compound & symmetry & functional & result & experiment \\
\hline
Y5Se7 & C2/m & PBEsol & ρ$_{calc}$ 5.51 g/cm3; energy relative to competing phases 19 meV/atom; electronic density of states at the Fermi level N(E$_{F}$) 0.17 per eV per atom & - \\
cubic Hg$_{3}$Te$_{2}$Br$_{2}$ & I2$_{1}$3, cubic & r²SCAN+rVV10 & ρ$_{calc}$ 7.70 g/cm3; energy relative to competing phases -57 meV/atom; cohesive energy of the solid 1.87 eV per atom & density = 7.59 g/cm³ (cubic, calculated from X-ray cell) \\